DFT results

SrAlSi (I41md) was studied in DFT (PBEsol) (remark: doubtful), where its ρλ along the c-axis equals 20.69 10⁻¹⁶ Ω m². Within RPA@r²SCAN, Mn3Fe (Pm-3m) is found to have an enthalpy of formation of 0.1 eV per atom.